First-principles data

Task: estimate the HSE06 result for Ba2Pd6GaAs in R-3m (-1% uniaxial strain along [0001]).
Answer: strain energy 0.426 meV per atom and axial stress under uniaxial loading (tensile positive) -0.587 GPa

Task: estimate the LDA result for C6H4BrNO in P2_1 (remark: doubtful: it includes the strain energy of another functional's geometry).
Answer: E_form 0.00 eV/atom

Q: What does HISS give for MoP2 in Cmc2_1?
A: The density of electronic states g(E) within roughly 0.2 eV on either side of the Fermi level is 0.108 states/eV per atom.

Task: estimate the HSE06 result for WMnP2 in P6_3/mmc.
Answer: density of electronic states g(E) within roughly 0.2 eV on either side of the Fermi level 0.094 states/eV per atom and largest on-site spin moment 4.415 Bohr magnetons